{"formula": "Au adatom on Au(111), 1.5% biaxial tension", "xc": "r2SCAN+rVV10", "distance to the nearest Au atom (at its lowest site) [Å]": 2.67, "height above the clean surface's outermost atom (at its lowest site) [Å]": 1.91, "Bader charge (at its lowest site) [e]": -0.10, "magnitude of its Hirshfeld spin moment (at its lowest site) [μB]": 0.00, "energy in the hcp hollow less that in the fcc hollow [eV]": 0.061}